DFT results

r²SCAN+rVV10 gives AsH3 adsorbed on H/Si0.5Ge0.5(100)-(2×1) (two H per dimer, one on each atom) (simulation cell cross-section 1.22 nm²) (remark: one random arrangement of the alloy) a closest approach of the molecule's As to any surface H atom of 2.99 Å.